[PBEsol] BaSrCo₄P₈ [P4/mmm]: electronic DOS in a window of about ±0.4 eV centered on the Fermi energy = 0.574 states/eV per atom
[WC] MoAu4 [C2/m], +2% biaxial strain in the (010) plane: electronic DOS in a window of about ±0.4 eV centered on the Fermi energy = 0.839 states/eV per atom, largest single-site spin moment (m_max) = 1.337 μ_B
[rVV10] Ta₄Se₃S₅ [Cm], ordered Cm structure with 50% unlike-atom pairs: electronic DOS in a window of about ±0.4 eV centered on the Fermi energy = 0.484 states/eV per atom, energy difference ΔE with respect to the Cm arrangement having 58% dissimilar-atom pairs = 1.429 meV per atom
[v2-sregTM] In5Te6 [C2/m]: electronic DOS in a window of about ±0.4 eV centered on the Fermi energy = 0.312 states/eV per atom